hybrid DFT (HSE06) gives near-interfacial V_O defect containing 2 added H atoms, a-La$_{2}$O$_{3}$ on a-SiO$_{2}$ (at a depth of 1.6 Å in amorphous SiO$_{2}$ from interface 1) (remark: one site in one model; not checked against measurements) a −ΔE for the capture of 2 free H atoms, with q = 0 before and after capture of 5.03 eV and a binding energy of 2 H relative to free atoms (positive = bound), with the Fermi level at the conduction band minimum of amorphous La$_{2}$O$_{3}$ of 5.03 eV.
DFT (r2SCAN) gives an O vacancy with added 2 H near the interface of Hf0.5Zr0.5O2/SiO2 on Si(001) (0.1 Å into the amorphous SiO2 from interface 2, the first interface of SiO2 with Hf0.5Zr0.5O2) (remark: one site in one model; not checked against measurements) a −ΔE for the capture of 2 free H atoms, with q = +2 before and after capture of 4.85 eV, a −ΔE for the capture of 2 free H atoms, with q = 0 before and after capture of 6.21 eV, an energy gained on binding 2 isolated hydrogen atoms, Fermi level at the VBM of Si of 4.85 eV, a dissociation energy into 2 free H atoms, Fermi level at midgap of Si of 5.56 eV and an energy gained on binding 2 isolated hydrogen atoms, Fermi level at the CBM of Si of 6.21 eV.
HISS gives an In vacancy with added 2 H near the interface of amorphous HfO2 on amorphous In2O3 (0.8 Å into the amorphous In2O3 from interface 1) (remark: one site in one model; includes a wider rearrangement of the stack; not checked against measurements) a total binding energy with respect to 2 isolated H atoms (positive = stable), Fermi level at the a-In$_{2}$O$_{3}$ valence band edge of 12.03 eV and an E$_{b}$ relative to 2 free H atoms (positive if bound), E$_{F}$ at midgap of a-In$_{2}$O$_{3}$ of 9.16 eV.
HISS gives a complex of one oxygen vacancy and 2 hydrogen atoms near the interface of HfO$_{2}$ on Si(001) (d = 6.5 Å from interface 1 (upper Si(001)/a-HfO$_{2}$ interface) into amorphous HfO$_{2}$) (remark: one site in one model; not checked against measurements) a −ΔE for the capture of 2 free H atoms, with q = 0 before and after capture of 5.96 eV and an energy gained on binding 2 isolated hydrogen atoms, Fermi level at the CBM of Si of 5.76 eV.
HISS gives an O vacancy with added 2 H near the interface of orthorhombic HfO2(100) on amorphous SiO2 (0.3 Å into the orthorhombic HfO2 from interface 1) (remark: one site in one model; includes a wider rearrangement of the stack; the passivant doesn't stay bonded at the defect; its depth differs with its charge; not checked against measurements) a binding energy (positive if bound) relative to 2 free H atoms (Fermi level at the VBM of orthorhombic HfO2) of 12.15 eV and a binding energy (positive if bound) relative to 2 free H atoms (Fermi level at mid-gap of orthorhombic HfO2) of 5.24 eV.
hybrid DFT (HSE06) predicts that a Ga vacancy with added 2 H near the interface of Al$_{2}$SiO$_{5}$ on GaN(0001) (3.5 Å from the Al$_{2}$SiO$_{5}$/Ga-face GaN(0001) interface (interface 1), on the GaN side) (remark: one site in one model; the defect moves or rebonds away from this site; includes a wider rearrangement of the stack; not checked against measurements) has a binding energy relative to 2 atomic H (positive if bound), Fermi level at the center of the GaN bandgap of 8.57 eV.
HISS predicts that a complex of one oxygen vacancy and 2 hydrogen atoms near the interface of Si$_{4}$O$_{5}$N$_{2}$ on Si(001) (at a depth of 4.7 Å in amorphous Si$_{4}$O$_{5}$N$_{2}$ from interface 1) (remark: one site in one model; the defect moves or rebonds away from this site; its rebonding leaves an atom further out short of a bond; the passivant doesn't stay bonded at the defect; not checked against measurements) has a −ΔE for the capture of 2 free H atoms, with q = +2 before and after capture of 3.34 eV and a −ΔE for the capture of 2 free H atoms, with q = +1 before and after capture of 2.90 eV.